According to DFT-r2SCAN, Bi on Zn's site in wurtzite ZnO [P63mc] (charge +3, atom: O with 3 Zn at 2.05 to 2.13 Å and 1 Bi at 2.06 Å, 2.1 Å from the defect) has a QTAIM atomic charge of O in the ground state of -1.15 e.

At the DFT-r2SCAN level, interstitial Li in 4H-SiC [P63mc] (in the lowest form on its migration path) (remark: a rival form or path lies close; not checked against measurements) shows a charge-state +1 relaxation volume, Fermi level pinned to the valence band edge of 4.9 Å3 and a relaxation volume ΔV_rel of the +1 charge state, Fermi energy at the conduction band edge of 5.3 Å3.

According to r2SCAN-D4//ωB97X-D3(BJ), the reaction SeH(NCO)(g) + e⁻ → Se(NCO)⁺(g) + H⁻(g) + e⁻ (remark: not checked against measurements) has a thermochemical threshold E_th(0 K) of 11.19 eV.

According to HSE06 on r2SCAN geometries, an O atom (bonded to 2 Ga and 1 Zn; 3.28 Å from the defect) at interstitial H (charge -1; as a hydroxyl; nearest metals Ga at 2.4 Å, In at 2.4 Å, Ga at 2.6 Å, Ga at 2.7 Å and Ga at 3.3 Å) in amorphous In-Ga-Zn oxide (In:Ga:Zn = 1:4:1) (remark: such values missed their lab check; a learned potential made the glass; metals trap two of the electrons, and in HSE06 such forms are almost never as stable as charge +1; includes a lasting rearrangement of the glass; the sign means little, as η is near 1) has a ¹⁷O quadrupole coupling C_Q (eQV_zz/h) of -3.53 MHz.